Calculated properties

Within r²SCAN, BaFe2Ga5 [Immm] is found to have a DOS within ~0.2 eV of EF of 0.511 states/eV per atom, a spin polarization near the Fermi level of -42.14 % and a maximum site-projected spin moment of 2.405 μB.